Computed values

Within r2SCAN+rVV10, the point defect Ge_O in corundum-type Ga2O3 (1/24 substitution) is found to have a theoretical widest gap near the Fermi level of 1.601 eV and a theoretical gap between filled and empty levels of 1.601 eV. When undoped Ga2O3 (α, corundum, R-3c) is measured, the band gap is 5.1 eV. The neutral point defect V_Co in ZrCoPt2 in #123 (32-atom supercell, referenced to the pure elements) was studied in MACE-MPA-0 (machine-learned potential), where its defect formation energy equals 0.82 eV. The point defect Sn_Al in InGaAl2N4 in #121 (1/8 substitution) was studied in HSE06, where its theoretical widest gap near the Fermi level equals 2.576 eV and its theoretical gap between filled and empty levels equals 0.000 eV. Within r2SCAN+D3(BJ), In5GaSe3S3 in #156 is found to have a theoretical widest gap near the Fermi level of 0.980 eV and a theoretical gap between filled and empty levels of 0.980 eV. The neutral point defect V_Hf in a sheet of Hf2ZrTiTe8 (periodic cell with 36 atoms) was studied in LDA, where its density of states within about 0.4 eV of the Fermi level equals 0.432 states/eV per atom. The point defect P_C in CsCuC2 in #131 (1/16 substitution) was studied in r2SCAN, where its lattice constant a equals 4.930 Å, its lattice constant c equals 9.329 Å, its mean distance from the doped site to its nearest neighbour equals 1.626 Å and its change in volume per atom equals 0.803 %. Zn3In(010) in #63 (12.6 Å thick layer) was studied in v2-sregTM, where its density of states within about 0.2 eV of the Fermi level equals 0.312 states/eV per atom. The point defect Na_Y in fergusonite-type YVO4 (1/4 substitution) was studied in B3PW91, where its theoretical widest gap near the Fermi level equals 3.712 eV, its theoretical gap between filled and empty levels equals 0.000 eV, its net spin moment of the cell equals 0.000 μB and its largest spin moment on one atom equals 0.166 μB. In experiments on undoped YVO4 (I41/amd), the band gap is 3.8 eV. K2Ir2TeSe3 in #8 was studied in PBEsol0, where its theoretical band gap equals 2.35 eV. The neutral point defect V_Zr (site 2 of 3) in Zr3CrAl2C2 in #156 (periodic cell with 32 atoms) was studied in HISS, where its density of states within about 0.4 eV of the Fermi level equals 0.304 states/eV per atom, its spin polarisation near the Fermi level equals -6.50 %, its net spin moment of the cell equals 11.08 μB and its largest spin moment on one atom equals 2.848 μB. Within MACE-MPA-0 (machine-learned potential), TiNiCo2Al10 in #139 is found to have a volume of 14.9 Å³/atom. The neutral point defect V_N in ZrNH in #216 (periodic cell with 48 atoms) was studied in r2SCAN, where its theoretical widest gap near the Fermi level equals 0.504 eV and its theoretical gap between filled and empty levels equals 0.000 eV. The point defect Cl_P in Nb4InC2P in #187 (1/4 substitution) was studied in rVV10, where its density of states within about 0.4 eV of the Fermi level equals 0.453 states/eV per atom. The neutral point defect V_Li in LiRuBi2O6 in #14 (40-atom supercell, referenced to the pure elements) was studied in r2SCAN+D3(BJ)-ATM (remark: not the ground state), where its defect formation energy equals 3.95 eV. The point defect Mo_V in Ag3VTe4 in #31 (1/4 substitution) was studied in PBEsol, where its substitution energy equals 1.14 eV. Within SOGGA, WTi2SiC4(11-20) in #156 (8.1 Å thick layer) is found to have a density of states within about 0.2 eV of the Fermi level of 0.418 states/eV per atom. Within HSE06, Mg2Pb5Se7 in #2 is found to have a theoretical widest gap near the Fermi level of 1.034 eV and a theoretical gap between filled and empty levels of 1.034 eV. Within rVV10, a neutral Cl vacancy (next to 2 Li and 1 Tl) in LiTlCl4 in C2/m (36-atom cell) (remark: doubtful) is found to have a net spin moment of the cell of 0.500 μB and a largest spin moment on one atom of 0.119 μB. The neutral point defect V_Ag (site 4 of 7) in PtPdAg14 in #38 (periodic cell with 32 atoms) was studied in HSE06, where its density of states within about 0.4 eV of the Fermi level equals 0.254 states/eV per atom. Within r2SCAN, Ba3Sr2CaO6 in #5 is found to have a volume of 18.7 Å³/atom. The point defect P_Ge (site 3 of 5) in Ge5Si2C in #6 (1/20 substitution) was studied in HSE06, where its density of states within about 0.4 eV of the Fermi level equals 0.075 states/eV per atom. The (101) surface of TaMoN in P4/nmm (5.7 Å film) was studied in PET-MAD-S 1.6 (machine-learned potential), where its surface energy equals 3.42 J/m2. Within optB88-vdW, a slab cut parallel to the (100) plane of Co3PtPd2 (film thickness ~11 Å, plane indexed on the ordered lattice) is found to have a work function of 4.85 eV. Sr2Au2PAs(11-20) in #187 (6.6 Å thick layer) was studied in sX-LDA (remark: doubtful: the gap is so narrow that the bands may be crossed or inverted), where its theoretical smallest direct gap equals 0.107 eV. A neutral Ga vacancy in In2Ga2PAs3 in C2 (32-atom cell, from the pure elements) was studied in r2SCAN (remark: doubtful), where its defect formation energy equals 3.93 eV. Sc3Pd2 in #127 was studied in PET-MAD-S 1.6 (machine-learned potential) (remark: without LO-TO splitting), where its top optical phonon equals 212 cm-1. Rh3BSn in #140 was studied in r2SCAN, where its energy of formation equals -0.45 eV/atom. Within HSE06+D3, a sheet of Sc2CF2 in R-3m (1 layer) is found to have a theoretical smallest direct gap of 2.426 eV. MgRuO4(001) in #13 (12.6 Å thick layer) was studied in PBEsol, where its surface energy equals 1.17 J/m2. K2UO4(001) in #139 (19.8 Å thick layer) was studied in HSE06, where its theoretical band gap equals 3.95 eV. Within r2SCAN, the neutral point defect V_In (site 2 of 3) in Ag4CuIn3 in #156 (periodic cell with 32 atoms) (remark: doubtful: the cells may differ in a second way, such as a distortion that only some of them made, so their differences needn't come from the stated change) is found to have a largest shift of a host atom of 0.407 Å. MgZn7SeTe7 in Pmm2 was studied in optPBE-vdW, where its mean electron mass equals 0.09 m_e.